| Formula | Functional | Remark | Result |
|---|---|---|---|
| amorphous In-Zn-O (In:Zn = 2:1) containing one interstitial H2 molecule | HSE06 (relaxed in HSE06) | a learned potential made the glass; not checked against measurements; only 4 of 8 sites gave a value | standard deviation over sites beside voids of the lowest single-hop barrier (charge 0, from one H on metal and a hydroxyl to H2) 0.32 eV; σ of the lowest single-step E_a over void-adjacent sites (H2 → M–H + O–H, q = 0) 0.11 eV; spread (1σ) over sites adjacent to voids in the lowest barrier for an elementary H2 diffusion step at charge 0 0.31 eV |
| interstitial H2 molecule in amorphous In-Ga-Zn oxide (In:Ga:Zn = 3:1:2) | DFT-r2SCAN | a learned potential made the glass; not checked against measurements | σ of the lowest single-step E_a over void-adjacent sites (H2 → M–H + O–H, q = 0) 0.25 eV; spread (1σ) over sites adjacent to voids in the lowest barrier for an elementary H2 diffusion step at charge 0 0.45 eV |
| amorphous In-Zn-O (In:Zn = 1:3) containing one interstitial H2 molecule | HISS | a learned potential made the glass; not checked against measurements | σ of the lowest single-step E_a over void-adjacent sites (H2 → M–H + O–H, q = 0) 0.15 eV; spread (1σ) over sites adjacent to voids in the lowest barrier for an elementary H2 diffusion step at charge 0 0.61 eV |
| amorphous Ga-Zn-O (Ga:Zn = 2:1) containing one interstitial H2 molecule | DFT-HSE06 | a learned potential made the glass; not checked against measurements | spread (1σ) over sites adjacent to voids in the lowest barrier for an elementary H2 diffusion step at charge 0 0.46 eV; σ of the lowest single-step E_a over void-adjacent sites (H2 → M–H + O–H, q = 0) 0.22 eV |
| an interstitial H2 molecule in amorphous In-Ga-Zn oxide (In:Ga:Zn = 4:2:3) | DFT-HSE06 | a learned potential made the glass; not checked against measurements | σ of the lowest single-step E_a over void-adjacent sites (H2 → M–H + O–H, q = 0) 0.09 eV; spread (1σ) over sites adjacent to voids in the lowest barrier for an elementary H2 diffusion step at charge 0 0.71 eV |
| amorphous Ga-Zn-O (Ga:Zn = 5:1) containing one interstitial H2 molecule | HSE06 (relaxed in HSE06) | a learned potential made the glass; not checked against measurements | σ of the lowest single-step E_a over void-adjacent sites (H2 → M–H + O–H, q = 0) 0.20 eV; spread (1σ) over sites adjacent to voids in the lowest barrier for an elementary H2 diffusion step at charge 0 0.48 eV |